| crystal | space group | functional | result |
|---|---|---|---|
| Y4AuTeSe2 | P2/m | r²SCAN+rVV10 | gold electric field gradient (Vzz) -24.7 ×10²¹ V/m²; quadrupole asymmetry parameter for gold 1; magnitude of the Au quadrupole coupling constant 326 MHz; highest zero-field quadrupole resonance frequency of the Au nuclei 188 MHz |
| HgK4As2 | R-3m, no. 166 | r²SCAN+rVV10 | mercury electric field gradient (Vzz) -70.3 ×10²¹ V/m²; quadrupole asymmetry parameter for mercury 0.00; magnitude of the Hg quadrupole coupling constant 657 MHz; highest zero-field quadrupole resonance frequency of the Hg nuclei 329 MHz |
| BaSr3Pd | Pmn21 | r²SCAN+rVV10 | barium electric field gradient (Vzz) -4.72 ×10²¹ V/m²; quadrupole asymmetry parameter for barium 0.06; magnitude of the Ba quadrupole coupling constant 27.0 MHz; highest zero-field quadrupole resonance frequency of the Ba nuclei 13.5 MHz; palladium electric field gradient (Vzz) 3.33 ×10²¹ V/m²; quadrupole asymmetry parameter for palladium 0.45 |
| SrIrSn2 | Cmcm | r2SCAN meta-GGA | iridium electric field gradient (Vzz) -9.77 ×10²¹ V/m²; quadrupole asymmetry parameter for iridium 0.16 |
| Sr8Pt2Au3 | Cmmm | r2SCAN meta-GGA | platinum electric field gradient (Vzz) -2.78 ×10²¹ V/m²; quadrupole asymmetry parameter for platinum 0.72 |
| AuPd2As | Cmcm, no. 63 | r2SCAN meta-GGA | gold electric field gradient (Vzz) 8.70 ×10²¹ V/m²; quadrupole asymmetry parameter for gold 0.43; magnitude of the Au quadrupole coupling constant 115 MHz; highest zero-field quadrupole resonance frequency of the Au nuclei 59.3 MHz |
| ScAuLa2Te5 | Cmc21, no. 36 | r²SCAN+rVV10 | gold electric field gradient (Vzz) 12.7 ×10²¹ V/m²; quadrupole asymmetry parameter for gold 0.49; magnitude of the Au quadrupole coupling constant 168 MHz; highest zero-field quadrupole resonance frequency of the Au nuclei 87.5 MHz |
| IrGdBa3O6 | R-3c, no. 167 | r2SCAN meta-GGA | iridium electric field gradient (Vzz) 4.44 ×10²¹ V/m²; quadrupole asymmetry parameter for iridium 0.00; magnitude of the Ir quadrupole coupling constant 87.6 MHz; highest zero-field quadrupole resonance frequency of the Ir nuclei 43.8 MHz |
| IrSrRbCl6 | P312, no. 149 | r²SCAN+rVV10 | iridium electric field gradient (Vzz) 0.049 ×10²¹ V/m²; quadrupole asymmetry parameter for iridium 0.00; magnitude of the Ir quadrupole coupling constant 0.961 MHz; highest zero-field quadrupole resonance frequency of the Ir nuclei 0.480 MHz |
| InPt2ScSr | I-4m2, no. 119 | r2SCAN meta-GGA | platinum electric field gradient (Vzz) 27.4 ×10²¹ V/m²; quadrupole asymmetry parameter for platinum 1 |
| Zn5Au3Ti | P63/mcm, no. 193 | r2SCAN meta-GGA | gold electric field gradient (Vzz) -21.2 ×10²¹ V/m²; quadrupole asymmetry parameter for gold 0.55 |
| La3Ni2Rh6Pt | R-3m | r2SCAN meta-GGA | platinum electric field gradient (Vzz) -28.7 ×10²¹ V/m²; quadrupole asymmetry parameter for platinum 0.00 |
| C19H16AuClN2 | Cc, no. 9 | r²SCAN+rVV10 | gold electric field gradient (Vzz) -63.1 ×10²¹ V/m²; quadrupole asymmetry parameter for gold 0.08; magnitude of the Au quadrupole coupling constant 834 MHz; highest zero-field quadrupole resonance frequency of the Au nuclei 418 MHz |
| Bi2AuSe | R-3m, no. 166 | r²SCAN+rVV10 | gold electric field gradient (Vzz) -11.0 ×10²¹ V/m²; quadrupole asymmetry parameter for gold 0.00; magnitude of the Au quadrupole coupling constant 146 MHz; highest zero-field quadrupole resonance frequency of the Au nuclei 72.8 MHz |
| Y2IrSi3 | Fmmm | r2SCAN meta-GGA | iridium electric field gradient (Vzz) 35.9 ×10²¹ V/m²; quadrupole asymmetry parameter for iridium 0.08; magnitude of the Ir quadrupole coupling constant 708 MHz; highest zero-field quadrupole resonance frequency of the Ir nuclei 355 MHz |
| Cs6AuH3F2 | C2/m | r²SCAN+rVV10 | gold electric field gradient (Vzz) 2.39 ×10²¹ V/m²; quadrupole asymmetry parameter for gold 0.55; magnitude of the Au quadrupole coupling constant 31.6 MHz; highest zero-field quadrupole resonance frequency of the Au nuclei 16.6 MHz |